| compound | case | functional | remark | base-10 logarithm of the per-site net rate in s⁻¹ at 150 °C, assuming no competing reactions | base-10 logarithm of the per-site net rate in s⁻¹ at 250 °C, assuming no competing reactions | base-10 logarithm of the per-site net rate in s⁻¹ at 350 °C, assuming no competing reactions |
|---|---|---|---|---|---|---|
| amorphous SiO2 with 4.1 OH/nm² | reaction [C2F3O2]* + Ru(tmm)(CO)3 → [C2F3O2]Ru(tmm)(CO)2* + CO (Ru(tmm)(CO)3 = tricarbonyl(trimethylenemethane)ruthenium) at a full inhibitor layer of CF3COOH (bound by CF3COOH + OH* → C2O2F3* + H2O; 3.4 per nm²), less one molecule per cell,, surface cell area 1.45 nm², p = 10 Pa | transition-state theory on r²SCAN+rVV10 | not checked against measurements; an unconfirmed saddle; one patch of a glass that a learned potential made; the slab has a lower form; with estimated vibrations | -16.3 | -13.5 | -11.6 |